Computed values

Q: What does r2SCAN give for Al impurity in trinickel silicide [Pm-3m] (rich limits set by the pure elements or spontaneous vacancies, ignoring other compounds) (remark: this method missed its lab check; this route is in doubt)?
A: The equilibrium activation energy for diffusion by the Ni vacancy mechanism, relative to its most stable site (Ni-rich limit) is 3.78 eV and the activation energy for Ni-vacancy-mediated diffusion at equilibrium under Si-rich conditions, referenced to the most stable site is 2.00 eV.